Calculated properties

Within r2SCAN+D3(BJ), W3MoSO7 (Pm) is found to have an electron band mass of 0.55 m_0.